First-principles data

Crystal; Space group; System; Functional; Result
palladium platinum germanide (Pd2PtGe2); Cmc2_1; (100) surface plane, 3.8 Å thick; HSEsol; density of states within about 0.2 eV of the Fermi energy 0.464 states/eV per atom
MgO (magnesium oxide); -; sodium substituting for magnesium (NaMg), on 1 of 16 sublattice sites; HSE06 hybrid DFT; substitutional energy 5.76 eV